DFT results

## TiSnO4 (titanium tin oxide) (I-4m2)
AM05 results
remark: doubtful: it includes the strain energy of another functional's geometry
mixing energy relative to SnO2 and TiO2 in the I41/amd structure: 37.14 meV atom⁻¹